First-principles data

| crystal | case | method | remark | result |
|---|---|---|---|---|
| gaseous GaMe2(OiPr) | name: isopropoxodimethylgallium | binary-encounter-Bethe (BEB) theory on Hartree-Fock orbitals with an ωB97M-V threshold | not checked against measurements | total ionization cross section at an incident electron energy of 10 eV 0.0571 Å² |
| gaseous Ta(NtBu)Cl3 | name: (tert-butylimido)trichlorotantalum | binary-encounter-Bethe (BEB) theory on G0W0 levels//ωB97X-D3(BJ) | not checked against measurements | total ionization cross section at an incident electron energy of 10 eV 0.00745 Å²; total ionization cross section at an incident electron energy of 12 eV 0.502 Å²; total ionization cross section at an incident electron energy of 15 eV 3.60 Å²; total ionization cross section at an incident electron energy of 20 eV 10.4 Å²; total ionization cross section at an incident electron energy of 30 eV 19.5 Å²; total ionization cross section at an incident electron energy of 50 eV 26.7 Å² |